formula; symmetry; case; theory; remark; result
aluminum nitride (AlN); -; calcium–zirconium defect pair (Ca_Al–Zr_Al), charge -1, spin 1/2, about Cs symmetry, nucleus: Al with 4 N at 1.87 to 1.92 Å, 3.0 Å from the atom with the most spin; PBEsol on HSE06 geometries; -; "²⁷Al nuclear quadrupole coupling constant (NQCC) -2.73 MHz; Voronoi spin population of the atom 0.020 electrons"
a-In–Ga–Zn–O with cation ratio In:Ga:Zn = 5:1:6; -; "Ga atom (bonded to 4 O; 3.84 Å from the defect) at an O vacancy holding one H (charge -1; as H on metal; the missing O was bonded to 4 Zn; nearest metals Zn at 1.8 Å, Zn at 1.9 Å, Zn at 2.1 Å, Zn at 2.1 Å and Ga at 3.5 Å)"; r2SCAN; "not checked against measurements; a learned potential made the glass; it may ionize in a larger cell; metals trap two of the electrons, and in HSE06 such forms are almost never as stable as charge +1; without the cell's charged background, about 0.2 eV higher per unit of positive charge; with the core hole its sign may differ"; "initial-state gallium 1s core-electron binding energy minus its mean value in the film without defects 0.19 eV; initial-state Ga 1s core-level binding energy shift relative to the same atom in the defect-free structure -0.21 eV"
reaction Ir(CH2CHCHCH2)(Cp)* → Ir(cyclo[CCHCHCHCH])(CH2CHCHCH2)* + H* on Ir(211) precovered with 5.5 H per nm²; -; simulation cell of 1.82 nm² in the surface plane; harmonic transition-state theory on rev-vdW-DF2; "this method missed its lab check on clean surfaces' barriers; may be too fast, as any rise to the separated fragments isn't counted"; "log10 k_fwd (s⁻¹) at 200 °C 7.0; log10 k_fwd (s⁻¹) at 300 °C 7.8; log10 k_fwd (s⁻¹) at 400 °C 8.4; log₁₀ of the reaction probability per gas-surface collision at 300 °C, without blocking by the layer 0.0"
gas-phase dissociative ionization e⁻ + CoCp(CO)(NMe3) → CoCp(CO)⁺ + NMe3 + 2 e⁻; -; -; ωB97M-V//ωB97X-D3(BJ); "not checked against measurements; a ground state's spin is unsure"; thermochemical threshold at 0 K 7.85 eV
amorphous Ir35Ta65; -; melt-quenched, atoms at rest; LDA + Kubo-Greenwood on PBEsol geometries; "the same calculation in r2SCAN missed its lab check on glasses; not fully relaxed; a learned potential made the glass"; residual resistivity 145 μΩ·cm
wurtzite BeO; P63mc; interstitial Ar; r²SCAN with HSE06 band edges; "the carriers may be the host's own; a lower state may be missing; a charge may not be stable; an unsure finite-size correction; the host's gap may be too narrow"; "(2-/4-) thermodynamic transition level above the valence band edge 9.39 eV; (2-/4-) thermodynamic transition level below the conduction band edge 0.17 eV"
bare (100) face of TiN; -; "surface Ti atom (bonded to 5 N, and to P of the adsorbate; 0.1 Å below the adsorbate-free surface's top heavy atom) beside reacted PCl3 (split into Cl2P (on Ti) and Cl (on Ti)), at a coverage of 0.86/nm²"; RPBE ΔSCF on r²SCAN+rVV10 geometries; "its lab check passed, but had no case like this; other products may be lower"; Ti 2p3/2 CLS relative to the substrate component -0.01 eV
clean Ni(111) single-crystal surface; -; ordered monolayer of the thiol C12H23F3S (R-SH → RS* + ½ H2, R = 12,12,12-trifluorododecyl); rev-vdW-DF2; "not checked against measurements; a small difference, which magnifies errors"; "differential reaction energy per molecule from 3.21 to 3.85 molecules/nm² (negative = favorable) -2.1 eV; differential reaction energy per molecule from 3.85 to 4.81 molecules/nm² (negative = favorable) -2.7 eV"
Ruddlesden-Popper phase Sr5Zr4O13; -; Cmc21, zero stress, ideal RP cell axes, a ≤ b; r²SCAN+rVV10; this method missed its lab check; "soft TO mode frequency for E ∥ a 141 cm-1; b-axis soft-mode frequency 141 cm-1; frequency of the soft mode polarized along c 259 cm-1; relative contribution of the soft mode to the lattice dielectric constant along a 0.14; soft-mode fraction of the ionic dielectric constant along b 0.14; soft-mode fraction of the ionic dielectric constant along c 0.20"
gaseous ScH(vinyl)2; -; name: hydridodivinylscandium; binary-encounter-Bethe (BEB) theory on G0W0 levels//ωB97X-D3(BJ); not checked against measurements; "total electron impact ionisation cross-section at 10 eV 0.184 Å²; total electron impact ionisation cross-section at 12 eV 1.42 Å²; total electron impact ionisation cross-section at 15 eV 3.48 Å²; total electron impact ionisation cross-section at 20 eV 6.83 Å²; total electron impact ionisation cross-section at 30 eV 11.3 Å²; total electron impact ionisation cross-section at 50 eV 14.6 Å²"
uncovered (111) face of platinum; -; S atom (bonded to H and C, and to Pt of the surface) of intact adsorbed EtSH, at a coverage of 0.94/nm²; r²SCAN ΔSCF on r²SCAN+rVV10 geometries; not checked against measurements; "core-level S 2p3/2 binding-energy shift (relative to S bonded to H and C in gaseous EtSH, after adding the adsorbate-free surface's work function) 0.10 eV; initial-state part of the S 2p3/2 shift (relative to S bonded to H and C in gaseous EtSH, after adding the adsorbate-free surface's work function) 3.28 eV; final-state (screening) part of the S 2p3/2 shift (relative to S bonded to H and C in gaseous EtSH, after adding the adsorbate-free surface's work function) -3.18 eV"
tungsten carbide (WC); P-6m2; vacancy-mediated migration of tantalum, on the W sublattice, in a pair with one W vacancy; PBEsol on r²SCAN geometries; "not checked against measurements; activation energies built on it missed their lab check"; "migration barrier within the (001) plane 4.06 eV; upper bound on the barrier to 3D long-range migration, Em 4.13 eV; peak energy of the highest impurity–vacancy exchange step, measured from the most strongly bound impurity–vacancy pair 3.23 eV"
a bilayer of HfSSe (S-Hf-Se from the bottom) on ZrS2 in AbC BcA stacking; -; sites lettered from the bottom, anions in capitals, strained to a common lattice; rev-vdW-DF2 with spin-orbit coupling; not checked against measurements; "vacuum-aligned VBM at Γ (upper-side vacuum) -5.748 eV; layer-resolved VBM weight (layer 1, numbered bottom to top) 0.00 %; layer-resolved VBM weight (layer 2, numbered bottom to top) 100 %; vacuum-aligned CBM at M (top-side vacuum reference) -5.522 eV; wavefunction weight on layer 1 from the bottom at the conduction band edge Ec 83 %; wavefunction weight on layer 2 from the bottom at the conduction band edge Ec 17 %"
zincblende Si0.5Ge0.5; -; carbon–hydrogen defect pair (C_Si–H_i), an ordered alloy, charge 0, C3v symmetry, local vibrational mode: the 2nd highest of 4, a bend or wag of H across its bond to C, 2-fold degenerate; PBEsol at r²SCAN's lattice; -; ω_harm (64-site cell, 1 k-point) 889 cm-1
monoclinic zirconia; -; scandium–tantalum defect pair (Sc_Zr–Ta_Zr), charge -1, spin 1/2, about C1 symmetry, nucleus: Ta with 7 O at 2.02 to 2.24 Å, part of the defect and with the most spin; PBEsol on HSE06 geometries; "transition-metal guests' couplings missed their lab check; the orbital term is left out, and may be large; the isotropic part lacks core polarization"; dipolar hyperfine coupling constant of ¹⁸¹Ta (T in A∥ = a_iso + 2T) 47.6 MHz
cubic yttrium oxide; Ia-3; germanium–silicon defect pair (Ge_Y–Si_Y), global-minimum configuration found for each charge state; r2SCAN; not checked against measurements; "lowest eigenvalue of the elastic dipole tensor in charge state 0 (positive for lattice expansion) -12.6 eV; intermediate eigenvalue of the elastic dipole tensor in charge state 0 (positive for lattice expansion) -6.8 eV; largest principal value of the elastic dipole tensor in charge state 0 (positive for lattice expansion) -5.7 eV"
Hf0.5Zr0.5O2, tetragonal, S.G. P42/nmc, cation sites 9.38% Al and 9.38% V; -; zero external stress, random alloy modelled by one Hf13Zr13Al3V3O64 SQS; HSE06; "the same calculation in r2SCAN+rVV10 missed its lab check; the tetragonal cell is distorted, and is tetragonal only on average"; "one third of the trace of the static dielectric tensor at fixed strain 26.9; lowest principal static κ at fixed strain 18.1; second-largest principal static permittivity at constant strain 25.7; highest principal static relative permittivity at constant strain 36.9"
one N2 molecule on suspended monolayer 1H-MoS2 with a vacancy of one Mo atom and all six S atoms bonded to it; -; -; r²SCAN+rVV10; "r2SCAN+rVV10 missed its lab check on the few such cases measured; the molecule can also react with the sheet"; adsorption energy at the physisorption minimum (negative for binding) -0.133 eV
a-In–Ga–Zn–O with cation ratio In:Ga:Zn = 4:1:1; -; O atom (neighbours Zn at 1.97 Å (which has 4 O), In at 2.10 Å (6 O), In at 2.11 Å (6 O), In at 2.39 Å (6 O)), defect-free, quenched sample 7, rearranged to a lower-energy structure, broadened by 1 eV, energy axis aligned to the experimental ZnO peak; LAK with a full core hole on r²SCAN geometries; "such values missed their lab check; a learned potential made the glass"; "photon energy at which the O K-edge absorption cross section first reaches 0.25 Mb 531.38 eV; O K-edge XAS centroid (528–548 eV) 538.61 eV; X-ray absorption peak energy Ep (O K edge, 1st of 2 peaks) 532.5 eV; O K-edge XAS peak position (peak 2 of 2) 540.0 eV"
platinum dialuminide (PtAl2); Fm-3m; fluorite structure, uniaxial tension along [221], all other stress components relaxed; PBEsol; past the first instability in r2SCAN; "tensile stress (true) at 27.5% extension 18.8 GPa; tensile stress (true) at 30% extension 18.9 GPa; tensile stress (true) at 32.5% extension 18.2 GPa"
amorphous In-Ga-Zn oxide (In:Ga:Zn = 1:1:2); -; "Ga atom (bonded to 4 O; 3.02 Å from the defect) at interstitial H (charge -1; as H on metal; nearest metals Zn at 1.6 Å, Ga at 1.8 Å, Zn at 2.9 Å, Ga at 3.0 Å and Ga at 3.3 Å)"; r2SCAN; "not checked against measurements; a learned potential made the glass; usually not the lowest form at this charge; includes a lasting rearrangement of the glass; without the cell's charged background, about 0.2 eV higher per unit of positive charge; with the core hole its sign may differ"; "initial-state gallium 1s core-electron binding energy minus its mean value in the film without defects -0.23 eV; initial-state Ga 1s core-level binding energy shift relative to the same atom in the defect-free structure -0.12 eV"
O2 interstitial in amorphous In-Ga oxide with a cation ratio of In:Ga = 1:2; -; average over sites adjacent to voids; DD-PBE0 + transition-state theory with r²SCAN prefactors; "a learned potential made the glass; not checked against measurements; it may sooner change its charge at most sites; a lower hop is often missed; one hop doesn't show how mobile it is"; "log₁₀(k/s⁻¹) of the lowest-barrier O2 migration hop at 100 °C, q = 0 -9.5; log₁₀(k/s⁻¹) of the lowest-barrier O2 migration hop at 250 °C, q = 0 -3.2; log₁₀(k/s⁻¹) of the lowest-barrier O2 migration hop at 400 °C, q = 0 0.2"
Ru2Al3; I4/mmm; niobium at the ruthenium position (Nb_Ru); r2SCAN; -; "Bader charge on Nb 0.46 e; atomic magnetic moment of niobium 0 μB; relaxation volume ΔV_rel 8.5 Å³; minimum Nb-Ru distance 2.49 angstrom; minimum Nb-Al distance 2.72 angstrom"
4H-silicon carbide; -; beryllium–scandium defect pair (Be_Si–Sc_Si), 4H polytype, charge -2, spin 1/2, on the hexagonal site of Si and the quasi-cubic site of Si, about Cs symmetry, nucleus: C with 2 Si at 1.83 Å, 1 Be at 1.88 Å and 1 Sc at 2.11 Å, with the most spin; r²SCAN on HSE06 geometries; in a test radical the isotropic part was over 25% off the all-electron value; "¹³C Fermi contact term a 113 MHz; axial component b of the carbon-13 hyperfine tensor (A∥ = a + 2b) 56.5 MHz"